Within LDA, the (110) facet of silver aluminium oxide (AgAlO2) (I-42d, No. 122) (7.0 Å film) is found to have an EA of 4.83 eV.